Calculated properties

When the O knock-on in Al₂O₃ (corundum-type, single 56.3 eV recoil event in a cell of 190 atoms at 0 K, primary knock-on atom bonded to 4 Al, launched ~3° off [101̄0] and 39° off the vector to a bonded neighbour, aimed to miss the O atom 2.9 Å ahead by 0.2 Å) is calculated with r²SCAN molecular dynamics, the excess potential energy over the defect-free crystal at t = 28.26 fs is 35.06 eV, the excess potential energy over the defect-free crystal at t = 42.84 fs is 38.83 eV, the excess potential energy over the defect-free crystal at t = 61.87 fs is 38.95 eV, the excess potential energy over the defect-free crystal at t = 93.29 fs is 34.52 eV, the excess potential energy over the defect-free crystal at t = 139.65 fs is 27.36 eV and the excess potential energy over the defect-free crystal at t = 209.91 fs is 25.88 eV.
When the Si knock-on in Si [Fd3̄m] (PKA coordinated by 4 Si, 144-atom supercell, 0 K, recoil direction [0.84 -0.49 -1], 15° from the direction to a bonded neighbor, impact parameter 0.6 Å with the Si atom 2.3 Å ahead, single trajectory, PKA energy 14.3 eV) is calculated with DFT (r2SCAN) (remark: not checked against measurements), the max. PE over trajectory frames (perfect lattice taken as zero) is 12.02 eV.
We ran RPBE on r²SCAN geometries on the O knock-on in HfO₂ (monoclinic baddeleyite structure, axes a < b < c, β = 99°, bonded to 3 Hf, 192-atom cell at 0 K, kicked along [0.79 -1 0.68], 33° from pointing at a bonded neighbour, on a line that passes 1.0 Å from the O atom 2.6 Å ahead, one trajectory after a recoil of 29.7 eV) (remark: not checked against measurements) and found that its max. PE over trajectory frames (perfect lattice taken as zero) is 20.37 eV.
We ran DFT (r2SCAN) on a recoiling Ga atom in GaN [P63mc] (wurtzite structure, bonded to 4 N, 192-atom cell at 0 K, kicked about 3° off the line of one of its bonds, away from that neighbour, 67° from pointing at a bonded neighbour, 72° from the c axis, on a line that passes 1.3 Å from the Ga atom 4.3 Å ahead, one trajectory after a recoil of 24.8 eV) (remark: not checked against measurements) and found that its max. PE over trajectory frames (perfect lattice taken as zero) is 19.69 eV.
When a recoiling C atom in C [Fd-3m] (bonded to 4 C, 184-atom cell at 0 K, kicked along [-1 0.19 0], 47° from pointing at a bonded neighbour, on a line that passes 0.7 Å from the C atom 3.5 Å ahead, one trajectory after a recoil of 35.7 eV) is calculated with DFT (r2SCAN) (remark: not checked against measurements), the max. PE over trajectory frames (perfect lattice taken as zero) is 28.88 eV.
We ran HSE06 on r²SCAN geometries on a recoiling N atom in AlN [P63mc] (wurtzite structure, bonded to 4 Al, 192-atom cell at 0 K, kicked along [0.19 0.81 -1 0.17], 14° from pointing at a bonded neighbour, on a line that passes 0.4 Å from the Al atom 1.8 Å ahead, one trajectory after a recoil of 61.6 eV) (remark: not checked against measurements) and found that its max. PE over trajectory frames (perfect lattice taken as zero) is 44.35 eV.
We ran r²SCAN molecular dynamics on the S knock-on in S₂W (2H polytype, bonded to 3 W, 150-atom cell at 0 K, at r2SCAN+rVV10's lattice, kicked about 3° off the line of one of its bonds, towards that neighbour, 3° from pointing at a bonded neighbour, 47° from the c axis, on a line that passes 0.1 Å from the W atom 2.4 Å ahead, one trajectory after a recoil of 17.2 eV) and found that its excess potential energy over the defect-free crystal at t = 4.48 fs is 2.44 eV, its excess potential energy over the defect-free crystal at t = 5.68 fs is 4.35 eV, its excess potential energy over the defect-free crystal at t = 8.42 fs is 10.80 eV, its excess potential energy over the defect-free crystal at t = 11.9 fs is 15.06 eV, its excess potential energy over the defect-free crystal at t = 17.38 fs is 4.01 eV and its excess potential energy over the defect-free crystal at t = 26.62 fs is 1.90 eV.
We ran DFT (r2SCAN) on the As knock-on in AsGa [F4̄3m] (PKA coordinated by 4 Ga, 144-atom supercell, 0 K, recoil direction [0.32 -0.48 1], 26° from the direction to a bonded neighbor, impact parameter 1.1 Å with the Ga atom 2.2 Å ahead, single trajectory, PKA energy 17.2 eV) (remark: not checked against measurements) and found that its max. PE over trajectory frames (perfect lattice taken as zero) is 14.29 eV.
When the O knock-on in N₂OSi₂ (sinoite structure, c < b < a, PKA bonded to 2 Si, 200-atom supercell, 0 K, recoil along [0.34 -0.12 -1], 70° from the direction to a bonded neighbor, impact parameter 0.9 Å with the N atom 3.4 Å ahead, single trajectory, PKA energy 10.9 eV) is calculated with HSE06 on r²SCAN geometries (remark: not checked against measurements), the max. PE over trajectory frames (perfect lattice taken as zero) is 9.91 eV.
When a recoiling Si atom in SiGe [F-43m] (bonded to 4 Ge, 144-atom cell at 0 K, kicked along [-1 -0.72 0.65], 11° from pointing at a bonded neighbour, on a line that passes 0.5 Å from the Ge atom 2.4 Å ahead, one trajectory after a recoil of 20.6 eV) is calculated with PBEsol on r²SCAN geometries (remark: not checked against measurements), the max. PE over trajectory frames (perfect lattice taken as zero) is 14.03 eV.
When the Si knock-on in CSi [P6₃mc] (4H polytype, PKA on one of the inequivalent sites with 4 C nearest neighbors, 192-atom supercell at 0 K, recoil along [0 1 -1 0.21], 68° from the direction to a bonded neighbor, impact parameter 1.7 Å with the Si atom 2.6 Å ahead, single trajectory at a PKA energy of 24.8 eV) is calculated with r²SCAN molecular dynamics, the excess potential energy over the defect-free crystal at t = 3.45 fs is 1.79 eV, the excess potential energy over the defect-free crystal at t = 5.18 fs is 3.27 eV, the excess potential energy over the defect-free crystal at t = 7.87 fs is 5.51 eV, the excess potential energy over the defect-free crystal at t = 11.68 fs is 9.05 eV, the excess potential energy over the defect-free crystal at t = 17.04 fs is 13.21 eV and the excess potential energy over the defect-free crystal at t = 25.5 fs is 15.30 eV.
We ran RPBE on r²SCAN geometries on the O knock-on in O₂Si (alpha-quartz lattice, 180-atom simulation box at 0 K, single 22.6 eV recoil event along [-0.02 0.02 0.01 -1] from a site 2-fold coordinated by Si, 43° off head-on with a bonded neighbor, Si atom 1.2 Å along and 1.1 Å off the launch line) (remark: not checked against measurements) and found that its max. PE over trajectory frames (perfect lattice taken as zero) is 16.79 eV.
When the Ge knock-on in Ge [Fd3̄m] (PKA coordinated by 4 Ge, 144-atom supercell, 0 K, recoil direction [-0.04 -0.73 1], 35° from the direction to a bonded neighbor, impact parameter 0.6 Å with the Ge atom 4.0 Å ahead, single trajectory, PKA energy 51.4 eV) is calculated with PBEsol on r²SCAN geometries (remark: not checked against measurements), the max. PE over trajectory frames (perfect lattice taken as zero) is 30.21 eV.
When the N knock-on in N₄Si₃ (β-Si3N4 structure, on a threefold axis, bonded to 3 Si, 182-atom cell at 0 K, kicked along [-0.81 1 -0.19 -0.42], 18° from pointing at a bonded neighbour, on a line that passes 0.6 Å from the Si atom 1.6 Å ahead, one trajectory after a recoil of 32.6 eV) is calculated with r²SCAN molecular dynamics, the excess potential energy over the defect-free crystal at t = 291.49 fs is 15.57 eV.
When the O knock-on in MgO [Fm3̄m] (PKA coordinated by 6 Mg, 184-atom supercell, 0 K, recoil direction [-0.38 0.53 1], 33° from the direction to a bonded neighbor, impact parameter 1.1 Å with the Mg atom 1.8 Å ahead, single trajectory, PKA energy 35.7 eV) is calculated with r²SCAN molecular dynamics, the excess potential energy over the defect-free crystal at t = 2.71 fs is 2.27 eV, the excess potential energy over the defect-free crystal at t = 3.8 fs is 4.84 eV, the excess potential energy over the defect-free crystal at t = 5.49 fs is 10.19 eV, the excess potential energy over the defect-free crystal at t = 8.62 fs is 13.32 eV, the excess potential energy over the defect-free crystal at t = 12.32 fs is 13.74 eV and the excess potential energy over the defect-free crystal at t = 19.3 fs is 18.00 eV.